First-principles data

[sX-LDA] HfNiBi (F-43m): electronic DOS in a window of about ±0.2 eV centered on the Fermi energy = 0.459 states/eV per atom, avg. Fermi velocity vF = 6.238 10⁵ m/s
[HSE06 hybrid DFT] YPd (No. 63): electronic DOS in a window of about ±0.2 eV centered on the Fermi energy = 0.532 states/eV per atom, avg. Fermi velocity vF = 5.633 10⁵ m/s
[HSE06 hybrid DFT] ZrRh2Pd (P4/mmm): electronic DOS in a window of about ±0.2 eV centered on the Fermi energy = 0.670 states/eV per atom, avg. Fermi velocity vF = 4.933 10⁵ m/s, VRH shear modulus G = 109.3 GPa, Young's modulus E in the Hill approximation = 281.2 GPa, single-crystal elastic constant C11 = 328.6 GPa, single-crystal elastic constant C12 = 161.2 GPa
[DFT-LDA] Ti₃Mo (No. 65): electronic DOS in a window of about ±0.2 eV centered on the Fermi energy = 1.499 states/eV per atom
[vdW-DF-C09] MgTi2Sn (P4/mmm): electronic DOS in a window of about ±0.2 eV centered on the Fermi energy = 1.004 states/eV per atom, avg. Fermi velocity vF = 3.028 10⁵ m/s
[DFT-LDA] MgCu₂Ga (No. 123): electronic DOS in a window of about ±0.2 eV centered on the Fermi energy = 0.276 states/eV per atom, avg. Fermi velocity vF = 10.73 10⁵ m/s
[PBEsol+SOC] InCrO2 (R-3m): electronic DOS in a window of about ±0.2 eV centered on the Fermi energy = 0.243 states/eV per atom, highest spin magnetic moment among all atomic sites = 2.792 μB, maximum absolute local orbital moment = 0.032 μB
[DFT (PBEsol)] AuCuZnAl (F-43m): electronic DOS in a window of about ±0.2 eV centered on the Fermi energy = 0.183 states/eV per atom, avg. Fermi velocity vF = 14.18 10⁵ m/s, single-crystal elastic constant C11 = 137.8 GPa, single-crystal elastic constant C12 = 140.0 GPa, single-crystal elastic constant C44 = 71.47 GPa